First-principles data

At the DFT (r2SCAN) level, Ca6SnO8 [Fm-3m] shows a pressure dependence ∂νi/∂P of the highest-frequency vibration of 2.7 cm-1/GPa, a −d ln ω_max/d ln V of 0.54, a lowest mode gamma of vibrations at 50 cm-1 or higher of 0.3 and a bulk modulus of 108 GPa. At the DFT (r2SCAN) level, Gd3InN [Pm-3m] shows a pressure dependence ∂νi/∂P of the highest-frequency vibration of 8.6 cm-1/GPa, a −d ln ω_max/d ln V of 2.21, a lowest mode gamma of vibrations at 50 cm-1 or higher of 0.6 and a bulk modulus of 85 GPa. At the DFT (r2SCAN) level, La3BiO4Se3 [Amm2] shows a pressure dependence ∂νi/∂P of the highest-frequency vibration of 6.5 cm-1/GPa, a −d ln ω_max/d ln V of 1.20, a lowest mode gamma of vibrations at 50 cm-1 or higher of 0.18 and a bulk modulus of 82 GPa. According to DFT (r2SCAN), Sr2Ti3O8 [C2/m] has a pressure dependence ∂νi/∂P of the highest-frequency vibration of 4.9 cm-1/GPa, a −d ln ω_max/d ln V of 0.93, a lowest mode gamma of vibrations at 50 cm-1 or higher of 0.71 and a bulk modulus of 130 GPa. At the DFT (r2SCAN) level, Ti3InN [Cmcm] shows a pressure dependence ∂νi/∂P of the highest-frequency vibration of 4.9 cm-1/GPa, a −d ln ω_max/d ln V of 1.09, a lowest mode gamma of vibrations at 50 cm-1 or higher of 0.8 and a bulk modulus of 138 GPa. At the r2SCAN+rVV10 level, Ta4BTe8 [Pbam] shows a pressure dependence ∂νi/∂P of the highest-frequency vibration of -1.3 cm-1/GPa, a −d ln ω_max/d ln V of -0.05, a lowest mode gamma of vibrations at 50 cm-1 or higher of -0.5 and a bulk modulus of 24 GPa. According to DFT (r2SCAN), YbCu4Ag [F-43m] has a pressure dependence ∂νi/∂P of the highest-frequency vibration of 5.9 cm-1/GPa, a −d ln ω_max/d ln V of 2.32, a lowest mode gamma of vibrations at 50 cm-1 or higher of 0.8 and a bulk modulus of 110 GPa. At the DFT (r2SCAN) level, SrTiSi2O7 [Cmcm] shows a pressure dependence ∂νi/∂P of the highest-frequency vibration of 8.0 cm-1/GPa, a −d ln ω_max/d ln V of 0.63, a lowest mode gamma of vibrations at 50 cm-1 or higher of -0.8 and a bulk modulus of 98 GPa. At the DFT (r2SCAN) level, YbNiSi2 [Cmcm] shows a pressure dependence ∂νi/∂P of the highest-frequency vibration of 5.7 cm-1/GPa, a −d ln ω_max/d ln V of 1.50, a lowest mode gamma of vibrations at 50 cm-1 or higher of 0.7 and a bulk modulus of 114 GPa. At the r2SCAN+rVV10 level, ordered WSe0.5S1.5 [P-6m2] shows a pressure dependence ∂νi/∂P of the highest-frequency vibration of 3.5 cm-1/GPa, a −d ln ω_max/d ln V of 0.33, a lowest mode gamma of vibrations at 50 cm-1 or higher of 0.15 and a bulk modulus of 41 GPa. At the DFT (r2SCAN) level, hexagonal CuS shows a pressure dependence ∂νi/∂P of the highest-frequency vibration of 5.7 cm-1/GPa, a −d ln ω_max/d ln V of 1.13, a lowest mode gamma of vibrations at 50 cm-1 or higher of -0.2 and a bulk modulus of 89 GPa. At the DFT (r2SCAN) level, Ba2Mn3Sb2O2 [I4/mmm] shows a pressure dependence ∂νi/∂P of the highest-frequency vibration of 6.8 cm-1/GPa, a −d ln ω_max/d ln V of 1.07, a lowest mode gamma of vibrations at 50 cm-1 or higher of 0.74 and a bulk modulus of 55 GPa. At the DFT (r2SCAN) level, Sc6Pd7Al16 [Fm-3m] shows a pressure dependence ∂νi/∂P of the highest-frequency vibration of 4.8 cm-1/GPa, a −d ln ω_max/d ln V of 1.60, a lowest mode gamma of vibrations at 50 cm-1 or higher of 1.2 and a bulk modulus of 123 GPa. At the DFT (r2SCAN) level, scheelite-type HfGeO4 shows a pressure dependence ∂νi/∂P of the highest-frequency vibration of 4.0 cm-1/GPa, a −d ln ω_max/d ln V of 1.16, a lowest mode gamma of vibrations at 50 cm-1 or higher of -0.33 and a bulk modulus of 236 GPa. Measurements on it find a bulk modulus of 242 GPa. According to DFT (r2SCAN), Sc2Co3Si [P63/mmc] has a pressure dependence ∂νi/∂P of the highest-frequency vibration of 5.1 cm-1/GPa, a −d ln ω_max/d ln V of 1.93, a lowest mode gamma of vibrations at 50 cm-1 or higher of 0.51 and a bulk modulus of 136 GPa. At the r2SCAN+U level, Ge2V2O7 [C2/c] shows a pressure dependence ∂νi/∂P of the highest-frequency vibration of 8.6 cm-1/GPa, a −d ln ω_max/d ln V of 0.79 and a bulk modulus of 84 GPa.